LDA run on TaWAs2Cl2 (P-6m2, no. 187) finished: density of states N(E) averaged over approximately E_F ± 0.2 eV = 0.547 states/eV per atom
revPBE run on Hf2CN (R-3m, no. 166), +1.5% uniaxial strain along [0001], other dimensions held finished: density of states N(E) averaged over approximately E_F ± 0.2 eV = 0.227 states/eV per atom
LDA run on CoAg (P3m1) finished: density of states N(E) averaged over approximately E_F ± 0.2 eV = 0.628 states/eV per atom, mean Fermi speed = 4.437 10⁵ m/s, spin polarisation near the Fermi level = -48.98 %, largest atomic spin magnetic moment = 1.635 μB
PBEsol run on Pb2GaVO6 (P4/mmm, no. 123), at 12 GPa (remark: doubtful: the k-mesh, or the interpolation on it, may be too coarse) finished: density of states N(E) averaged over approximately E_F ± 0.2 eV = 0.076 states/eV per atom